Calculated properties

formula & case & method & remark & C_Q(¹⁷O) [MHz] \\
\hline
InGaZnO4 (amorphous, low density, 5.53 g/cm³) & O atom (bonded to 2 In, 1 Ga and 1 Zn at 1.98 to 2.30 Å), defect-free, quenched sample 7 & LAK on r2SCAN geometries & such values missed their lab check; a learned potential made the glass & 2.91 \\